| Crystal | Space group | Method | Calculated band gap [eV] |
|---|---|---|---|
| trigonal Na₅KSi₄B₁₂ | #156 | HSE06 | 1.53 |